First-principles data

With HSE06, we obtain for substitutional tungsten on the hafnium site complexed with substitutional zirconium on the hafnium site in monoclinic HfO$_{2}$ a pair binding energy for Fermi level at the host's own trapped hole's level (> 0 is attractive) of 0.02 eV, a pair binding energy for E$_{F}$ = E$_{v}$ + E$_{g}$/2 (> 0 is attractive) of 0.01 eV and a pair binding energy for neutral pair from neutral constituents (> 0 is attractive) of 0.01 eV.